DFT results

| compound | symmetry | system | method | remark | result |
|---|---|---|---|---|---|
| K2Pd3Te4 | P6_222 | - | DFT-r2SCAN | - | lattice thermal conductivity in its best direction at 300 K by the Boltzmann equation in r2SCAN 0.49 W/(m K) |
| B1 strontium telluride | - | - | r2SCANh | - | electronic permittivity 5.15; lowest optical vibration at Γ 117 cm⁻¹; highest vibration at Γ, with the longitudinal shift 165 cm⁻¹ |
| DyGaSn(10-14) surface | P6_3/mmc | - | DFT-r2SCAN | - | surface energy 0.52 J/m2 |
| Ga2Se5 | I4/m | temperature: 900, bands: hse06, carriers: holes, doping: 19 | phonons at Γ and the response to a field (r2SCAN) | - | static permittivity, as AMSET was given it 25.3; polar phonon's effective energy 24 meV |
| Ga4GeSiTe2 | I-42m | - | r2SCAN+rVV10 | - | density 5.11 g/cm³; energy above competing phases 25 meV/atom; cohesive energy 3.44 eV/atom |
| TaOBr2 | Pmmn | - | vdW-DF-cx | - | net magnetic moment 0.00 μB/atom |
| Mg4P6N12Te(221) surface | I-43m | - | DFT-r2SCAN | may be polar | surface energy 2.16 J/m2 |
| AlAsTe | Pnma | - | DFT-HSE06 | - | calculated least direct gap 1.17 eV |